Simulation summary

| compound | symmetry | system | functional | magnetic moment [μ_B/atom] |
|---|---|---|---|---|
| cubic VRuFeIn | F-43m, #216 | on the lattice of TaRuFeIn | DFT (PBEsol) | 0.00 |
| tetragonal Ag₂MnSiS₄ | I-42m, #121 | spins 120° spiral | HSE06 hybrid DFT | 0.02 |
| Ca2CoCuO4 | Immm | Immm order with 50% unlike pairs | r2SCAN+rVV10 | 0.38 |
| tetragonal VSnO₄ | I4₁md, #109 | spins parallel | HSE06 hybrid DFT | 0.17 |